Compound & Space group & Case & Method & Remark & Result \\
\hline
O vacancy near the SiO2/Si(001) interface (model 3) & - & 4.2 Å into a-SiO2 from interface 1, 2 Si neighbors, EF = E_VBM(Si), O2 molecule reference & HISS & one site in one model; not checked against measurements & defect formation energy E_f for q = +2 8.84 eV; defect formation energy E_f for q = +1 8.38 eV; defect formation energy E_f for q = 0 5.80 eV \\
Ta2AlC & P63/mmc & B trapped at a vacancy of Ta, B next to 2 Al and 4 Ta, one Al atom moved from its own site to a site of Ta, including the vacancy's formation, B taken from α-rhombohedral B, removed Ta referred to the pure element & DFT-r2SCAN & not checked against measurements; a site further from the vacancy may bind it more & E_sol (no ZPE) 4.21 eV \\
ferroelectric orthorhombic hafnium oxide & - & W_Hf, charge 0, spin 1, about C1 symmetry, nucleus: O with 1 W at 2.04 Å and 2 Hf at 2.13 to 2.14 Å, 2.04 Å from the atom with the most spin & PBEsol on HSE06 geometries & the electron may be partly the host's own & isotropic ¹⁷O hyperfine constant A_iso 2.81 MHz; anisotropic part b of the ¹⁷O hyperfine interaction (A∥ = a_iso + 2b) 2.28 MHz; nuclear quadrupole coupling constant of ¹⁷O 2.63 MHz; local spin population from Voronoi analysis 0.084 electrons \\
atomic Cl adsorbed on Al-terminated θ-CuAl2(001) precovered with 5.5 Cu per nm² & - & surface cell area 1.46 nm² & RPBE//rev-vdW-DF2 & the same calculation in rev-vdW-DF2 missed its lab check on clean surfaces; the layer has a lower arrangement that the search missed & surface binding energy of the adsorbate, Eb (negative if bound) -3.63 eV; adsorption energy penalty vs. the clean surface (positive = weaker binding) -0.05 eV \\
chlorine substituting for oxygen in amorphous indium zinc oxide with In:Zn = 2:1 & - & on an O site originally bonded to Zn (1.87 Å), In (2.04 Å), Zn (2.05 Å) & DFT-HSE06 & a learned potential made the glass; not checked against measurements; one site in one model; one of its charges may have a lower form; includes a lasting rearrangement of the glass & transition level (+1/-1) below Ec -0.97 eV \\
Si3N4 on the polar faces of Al0.25Ga0.75N & - & added Se atom (bonded to 2 Si at 2.27 to 2.29 Å and 1 Al at 2.38 Å; 1.4 Å into the amorphous Si3N4 from the interface at the metal face (0001) of Al0.25Ga0.75N) at an N dangling bond (backed by two Si and one Al) with Se in place of the N (charge 0; 1.4 Å into the amorphous Si3N4 from the interface at the metal face (0001) of Al0.25Ga0.75N) in a stack & HSE06 ΔSCF & atoms' shifts narrowly missed their lab check; one small model of the interface & Se 3d BE shift with respect to H2Se vapour (energy zero: Al0.25Ga0.75N valence band maximum for the solid, vacuum level for the vapour) -9.98 eV \\
the reaction N2O* → NO* + N* on Ir(111) precovered with 7.8 Cl per nm² & - & 1.03 nm² cell & r²SCAN+rVV10//rev-vdW-DF2 & the same calculation in rev-vdW-DF2 missed its lab check on clean surfaces' barriers; the search may have missed a lower arrangement of the layer; an earlier saddle may be higher; it binds differently on the clean surface & change in apparent activation energy relative to the clean surface, both measured from the gas phase 1.21 eV \\
gallium arsenide & - & (Cu_Ga + B_Ga) complex, charge 0, atom: As with 1 B at 2.13 Å, 1 Cu at 2.40 Å and 2 Ga at 2.48 to 2.52 Å, 2.1 Å from the defect & r²SCAN ΔSCF & such values missed their lab check; the ground state's spin is unsure; one k-point can split like atoms by about 0.3 eV; less sure, as charge may have moved towards the hole & change in arsenic 3d binding energy from its perfect-crystal value -0.22 eV; final-state relaxation contribution to the As 3d BE shift from the perfect-lattice value -0.25 eV \\
C on Hf's site near the interface of amorphous HfO2 on amorphous SiO2 & - & 0.1 Å into the amorphous SiO2 from interface 2, at a site bonded to 7 O & DFT-r2SCAN & one site in one model; includes a wider rearrangement of the stack; involves a charge at which the stack's own anions bond to each other; not converged with the cell's size; its depth differs with its charge; the same calculation in HSE06 missed its lab check & U_eff (q = +1) -0.37 eV \\
amorphous In-Ga oxide (In:Ga = 1:1) & - & Ga atom (bonded to 5 O; 2.45 Å from the defect) at interstitial H (charge +1; as a hydroxyl; nearest metals Ga at 2.3 Å, Ga at 2.5 Å, In at 2.7 Å, In at 2.8 Å and Ga at 3.3 Å) & LAK on r²SCAN geometries & such values missed their lab check; a learned potential made the glass; includes a lasting rearrangement of the glass; the sign means little, as η is near 1 & ⁷¹Ga QCC (C_Q) 17.7 MHz \\
interstitial hydrogen near the interface between nitrided SiO2 and 4H-SiC(11-20) & - & depth 3.7 Å in 4H-SiC (interface 1), coordination 1C+1Si for q = +1, 3Si for q = -1 & DFT-r2SCAN & one site in one model; the same calculation in HSE06 missed its lab check & U_eff (q = 0) -1.06 eV \\
α-In2Se3-type monolayer of AlGaSSe2 with Se-Al-S-Ga-Se stacking from the bottom & - & ref. polar phase with the 4-coordinated metal on the bottom, AbCaB stacking with both metals 6-coordinated and the central anion centred, polar-phase lattice constant & DFT (LDA) & not checked against measurements & energy relative to the polar phase 202.08 meV per 5-atom cell \\
hydroxylated hexagonal La2O3(0001) (10.0 OH/nm²) & - & surface O atom (bonded to H and 2 La, and to Al of the adsorbate; donating an H bond to O; 0.2 Å above the adsorbate-free surface's top heavy atom) beside the adsorbed product of the step O-H* + AlEt3 → O-AlEt2* + C2H6, surface coverage 0.83 nm⁻² & r²SCAN ΔSCF on r²SCAN+rVV10 geometries & its lab check passed, but had no case like this; one of several forms of this termination; the surface is metastable, as it has a lower form; the product may have lower forms; a little less sure, as it converged slowly & O 1s binding energy (referenced to the vacuum level of the adsorbate-free surface, calibrated to one measured line) 535.08 eV \\
C-substituted InN (P63mc, In-site dopant fraction 2.78%, dopant density 8.9×10²⁰ cm⁻³) & - & supercell with periodic neutral dopants, lattice constants from r2SCAN for the undoped host, m site, no spin-orbit & LAK on r²SCAN geometries & not checked against measurements & number of conduction electrons per impurity atom 1 \\
hydroxylated (101) face of α-cristobalite SiO2 with 4.9 OH nm⁻² present as single silanols & - & band of the O-H stretch of hydrogen-bonded OH bonded to Si (the higher in wavenumber of 2 such; one mode per cell) at the reacting site after the step Ru(chd)(CO)3 → Ru(chd)(CO)2* + CO (chd = 1,3-cyclohexadiene), cell area 1.6 nm² & DFT-PBEsol & not checked against measurements; the product may have lower forms & IR intensity per cell with the field normal to the surface 110 km/mol \\
O vacancy with added F near the amorphous ZrO2/amorphous Al2O3 interface & - & depth in a-Al2O3 = 0.1 Å, relative to interface 1 & DFT-HSE06 & one site in one model; the glass itself may hold the carrier; the defect moves or rebonds away from this site; includes a wider rearrangement of the stack; this method missed its lab check & E(+1/-1) − EV, with EV of amorphous ZrO2 4.59 eV \\
bare (10-10) surface of β-Si3N4 & - & etch step HF(g) → F (on 1 Si) + H (on 1 N), with the surface's N-Si parted (HF splitting its H-F bond, starting over Si and N), 1.32 nm² surface cell & r²SCAN+rVV10 & not checked against measurements; other bonds change too & energy of the same dissociation from the separated reactants to its lowest product found, which may be bonded otherwise than in the equation -4.80 eV \\
alpha-alumina & - & (Cu_i + La_Al) complex, spin-1 center in the +3 charge state, symmetry close to C1 & r²SCAN on HSE06 geometries & - & net unpaired spin on all aluminum atoms combined -0.01 electrons; net unpaired spin on all copper atoms combined 0.94 electrons; net unpaired spin on all lanthanum atoms combined 0.01 electrons; net unpaired spin on all oxygen atoms combined 1.06 electrons \\
amorphous In-Ga-Zn oxide (In:Ga:Zn = 5:1:6) & - & Zn atom (bonded to 4 O; 2.07 Å from the defect) at an O vacancy (charge 0; the missing O was bonded to 4 Zn; nearest metals Zn at 1.6 Å, Zn at 1.6 Å, Zn at 1.7 Å, Zn at 2.1 Å and Ga at 3.5 Å) & HSE06 on r²SCAN geometries & such values missed their lab check; a learned potential made the glass & nuclear quadrupole coupling constant C_Q of ⁶⁷Zn 31.7 MHz \\
diffusion of the Ti vacancy along the Σ17 (410)[001] symmetric tilt grain boundary in rock-salt TiN & - & - & DFT-r2SCAN & not checked against measurements & ΔEm ([001]) 2.99 eV; ΔEm ([1-40]) 3.69 eV; lowest activation energy for migration along the boundary minus that in the bulk -0.88 eV; migration barrier in the easiest direction minus the bulk's, plus the segregation energy -1.48 eV \\
aluminum nitride & - & (V_Al + S_N) complex, charge +1, spin 3/2, about Cs symmetry, nucleus: N with 3 Al at 1.88 to 1.90 Å, with the most spin, mean of 3 alike & r²SCAN on HSE06 geometries & the ground state is unsure & ¹⁴N nuclear quadrupole coupling constant 5.24 MHz; local spin population from Voronoi analysis 0.792 electrons \\
an O vacancy near the interface of HfO2/SiO2 on Si0.75Ge0.25(001) strained to Si & - & 2.6 Å into the amorphous SiO2 from interface 1, the upper (001) face of Si0.75Ge0.25 against SiO2, total charge 0, reaction: among the atoms of Si-Si + a free H atom, a step that breaks Si-H and forms Si-Si and Si-H & DFT-r2SCAN & one path at one site in one model; the start was held apart, and is no minimum; not checked against measurements & EFS − EIS -2.12 eV \\
magnesium oxide & - & (Na_Mg + Ga_Mg) complex, charge 0, atom: O with 1 Ga at 2.00 Å, 4 Mg at 2.02 to 2.20 Å and 1 Na at 2.22 Å, 2.0 Å from the defect & PBEsol ΔSCF on r²SCAN geometries & such values missed their lab check & change in oxygen 1s binding energy from its perfect-crystal value 0.04 eV \\
indium antimonide & - & Sr_In, chemical potentials referenced to the elemental phases & DFT-HSE06 & an unsure finite-size correction; not checked against measurements & defect formation enthalpy with the Fermi energy at midgap 0.41 eV; most stable charge state with the Fermi level at midgap -1 e; defect formation energy ΔHD,q (q = 0, EF = EV) 0.44 eV; defect formation energy ΔHD,q (q = -1, EF = EV) 0.59 eV \\
gaseous BHCl & - & name: chlorohydridoboron & binary-encounter-Bethe (BEB) theory on G0W0 levels//ωB97X-D3(BJ) & not checked against measurements & electron collisional ionisation rate coefficient in a Maxwellian plasma with kT_e = 2 eV 1.8e-16 m³/s; electron collisional ionisation rate coefficient in a Maxwellian plasma with kT_e = 3 eV 1.3e-15 m³/s; electron collisional ionisation rate coefficient in a Maxwellian plasma with kT_e = 5 eV 8.3e-15 m³/s; electron collisional ionisation rate coefficient in a Maxwellian plasma with kT_e = 10 eV 4.2e-14 m³/s \\
clean Ru(0001) single-crystal surface & - & ordered monolayer of C6H6O (R-OH → RO* + ½ H2, R = phenyl), 4.54 × 10¹⁴ molecules/cm², 2 per cell & rev-vdW-DF2 & not checked against measurements & average reaction energy per adsorbate (uncoated surface and gas as reference, negative = favourable) -1.03 eV; area-normalised energy of reaction between the uncoated substrate and the vapour (negative when exothermic) -4.7 eV/nm²; work function of the bare surface 5.33 eV \\
amorphous In-Ga-Zn oxide (In:Ga:Zn = 1:4:1) & - & Ga atom (bonded to 4 O; 3.12 Å from the defect) at interstitial H (charge +1; as a hydroxyl; nearest metals Ga at 2.4 Å, Zn at 2.5 Å, Ga at 3.1 Å, Ga at 3.2 Å and Ga at 3.3 Å) & DFT-r2SCAN & such values missed their lab check; a learned potential made the glass; includes a lasting rearrangement of the glass & ⁷¹Ga QCC (C_Q) -18.2 MHz; asymmetry parameter of the nuclear quadrupole interaction 0.60 \\
amorphous indium gallium zinc oxide with an atomic ratio of In:Ga:Zn = 1:2:1 & - & O atom (bonded to 2 Ga and 1 Zn; 2.74 Å from the defect) at an O vacancy holding one H (charge +1; as H on metal; the missing O was bonded to 1 In and 2 Ga; nearest metals Ga at 1.7 Å, In at 2.7 Å, Ga at 2.9 Å, Ga at 3.0 Å and Zn at 3.1 Å) & LAK on r²SCAN geometries & such values missed their lab check; a learned potential made the glass & NQCC C_Q for ¹⁷O -4.52 MHz \\
cubic gallium antimonide & #216 & recoiling Sb atom, single 14.3 eV recoil along [-0.2 -1 -0.57] in a 144-atom cell at 0 K, 4-fold Ga coordination, launched 29° from the vector to a bonded neighbour, initial line of flight passing 1.3 Å from the Ga atom 2.3 Å ahead & HSE06 on r²SCAN geometries & not checked against measurements & highest potential energy of any trajectory frame, referenced to the ideal crystal 12.26 eV \\
reaction of adsorbed HCl with adsorbed O to give adsorbed OH and adsorbed Cl on the (110) surface of RhAl terminated by both Al and Rh & - & - & r²SCAN+rVV10//rev-vdW-DF2 & the same calculation in rev-vdW-DF2 missed its lab check; no saddle, as the path falls straight to the products; the top lies below the separated reactants or products & proposed-path barrier height with the reactants adsorbed far apart as the zero of energy -0.14 eV \\
amorphous oxide of Ga and Zn in the atomic ratio 1:2 & - & O atom (bonded to 1 Ga and 3 Zn at 1.82 to 2.19 Å), melt-quench model no. 4, without defects & DFT-r2SCAN & such values missed their lab check; a learned potential made the glass & NQCC C_Q for ¹⁷O -2.51 MHz; asymmetry parameter of the nuclear quadrupole interaction 0.62 \\
a-InGaZnO4 & - & reaction Ga-O + HCl → Ga-Cl + H-O of one molecule with one Ga-O bond, at one Ga–O bond, 1.87 Å long, picked to give a low transition state, the attacked Ga bound to 5 O and the leaving O bound to 2 Ga and 1 Zn at 115° and 123° to the bond, once reacted & r²SCAN+rVV10 & a learned potential made the glass; other bonds change too; the molecule falls apart with no barrier; the attacked bond doesn't fully break & atoms-in-molecules (AIM) charge on the Ga undergoing attack 1.95 e; leaving O Bader charge -1.32 e; net atomic charge of the molecule's Cl from Bader analysis -0.67 e; partial charge (Bader) on the transferred H 0.64 e \\